Computed values

formula	symmetry	functional	remark	result
B2Co5Sc2Ta(201)	P4/mbm, tetragonal	the study of a molecule's splitting in DFT (r2SCAN, on a path from the gas that only a learned potential relaxed)	on the TaCo2 side of (201)	barrier to splitting gaseous H2 in r2SCAN 0 eV
AlCuS4Zn2(102)	I-42m, tetragonal	DFT-r2SCAN	on (102), next to Al and S	barrier to splitting gaseous H2 in r2SCAN 0.55 eV; barrier to splitting adsorbed H2 in r2SCAN 0.64 eV; transition-state energy for splitting H2 in r2SCAN 0.55 eV; energy of H2's fragments side by side in r2SCAN -0.09 eV
chalcopyrite As2CdGe(110)	-	DFT-r2SCAN	on (110), next to As and Cd	barrier to splitting gaseous H2 in r2SCAN 0.93 eV; energy of H2's fragments side by side in r2SCAN 0.69 eV; transition-state energy for splitting H2 in r2SCAN 0.93 eV
AgAlMg14(101)	P4/mmm, tetragonal	DFT-r2SCAN	on the Mg7Ag side of (101), next to Mg	barrier to splitting gaseous H2 in r2SCAN 0.836 eV; energy of H2's fragments side by side in r2SCAN -0.23 eV; transition-state energy for splitting H2 in r2SCAN 0.84 eV
CuLa2O4(010)	Cmce, orthorhombic	DFT-r2SCAN	on (010), with the saddle 0.05 eV below the gas	barrier to splitting gaseous H2 in r2SCAN 0 eV
Cu3Sr3Zn(001)	Imm2, orthorhombic	DFT-r2SCAN	on the first side of (001), next to Sr and Zn	barrier to splitting gaseous H2 in r2SCAN 0.202 eV; transition-state energy for splitting H2 in r2SCAN 0.20 eV; energy of H2's fragments side by side in r2SCAN -0.82 eV
Be4CdTe5(1110)	I-4m2, tetragonal	DFT-r2SCAN	on (1 1 10), next to Be and Te	barrier to splitting gaseous H2 in r2SCAN 1.073 eV; energy of H2's fragments side by side in r2SCAN 1.05 eV; transition-state energy for splitting H2 in r2SCAN 1.07 eV
OSc2(001)	I4_1/amd, tetragonal	DFT-r2SCAN	on (001), with the saddle 0.22 eV below the gas	barrier to splitting gaseous H2 in r2SCAN 0 eV